Calculated properties

formula & symmetry & case & theory & remark & result & expt. \\
\hline
BaLi$_{2}$SnSe$_{4}$ & P$\bar{4}$2c, #112 & - & DFT (PBE) & - & formation energy -1.0 eV per atom & - \\
In$_{2}$SbCl & P$\bar{6}$m2, #187 & - & DFT-LDA & - & volume 29 Å³ per atom & - \\
La$_{2}$NiSnO$_{6}$ & P2$_{1}$/c, #14 & AFM, alternating (001) planes & vdW-DF-C09 & - & magnetic moment 0.0 μB per atom & - \\
CsAsTe$_{2}$ & P4/mbm, #127 & - & PET-MAD-S 1.6 (machine-learned potential) & without LO-TO splitting & highest zone-center phonon 191 cm⁻¹ & - \\
CdZnSn$_{2}$O$_{6}$ & R3, #146 & -1.5% [11$\bar{2}$0] uniaxial strain, lateral dimensions fixed & HSE06@PBE & - & theoretical band gap 3.1 eV & - \\
hafnium titanate (HfTiO$_{4}$) & Pc, #7 & - & DFT (PBE) & - & lowest optical phonon at the zone centre (negative if imaginary) 122.2 cm⁻¹; mean electronic relative permittivity 5.851; long-wavelength refractive index (mean over directions) 2.419 & HfTiO4 (orthorhombic, Pbcn): refractive index = 2.08 (film, at 550 nm, as deposited, XPS Hf:Ti 0.48:0.52) \\
HfSi$_{2}$C$_{3}$ & Cmc2$_{1}$, #36 & - & DFT (PBEsol) & - & density 6.385 g/cm³; mean distance to the nearest neighbour 1.926 Å; lattice constant a 9.922 Å; lattice constant b 5.723 Å; lattice constant c 4.959 Å & - \\
PbCd5SeTe5 & P3m1 & - & DFT (PBE) & - & electron effective mass 0.26 electron masses & - \\
Sn$_{4}$Ge$_{3}$ & C2/m, #12 & - & LAK & - & theoretical band gap 0.0 eV & - \\
HfTiNbN$_{3}$ & P$\bar{3}$m1, #164 & uniaxially strained by +1.5% along [0001] & PET-OMat-S (machine-learned potential) & - & volume 11 Å³ per atom & - \\
GaAl$_{2}$Bi$_{3}$ & Imm2, #44 & - & SevenNet-l3i5+D3(BJ) (machine-learned potential) & - & formation energy 0.1 eV per atom & - \\
ZrTiN$_{2}$ & P4/mmm, #123 & - & DFT (PBE) & doubtful: it includes the strain energy of another functional's geometry & formation energy -1.7 eV per atom & - \\
Zn$_{6}$S$_{3}$SeTe$_{2}$ & P3m1, #156 & - & Stillinger-Weber (force field) & - & volume 23 Å³ per atom & - \\
ScCu$_{2}$InO$_{4}$ & P2/m, #10 & +0.5% biaxial strain parallel to (001) & SevenNet-0 (machine-learned potential) & - & energy relative to the unstrained cell 0.404 meV/atom; mean in-plane stress, positive in tension 0.945 GPa & - \\
ZrTiSi2 & Pmmn & - & optB88-vdW & - & volume 17 Å³ per atom & - \\
LaAg$_{2}$ & Imma, #74 & +3% (010) biaxial strain, out-of-plane dimension fixed & DFT (PBEsol) & - & mean distance to the nearest neighbour 2.984 Å; shortest distance from La to its first shell of neighbours 3.274 Å; longest distance from La to its first shell of neighbours 3.620 Å & - \\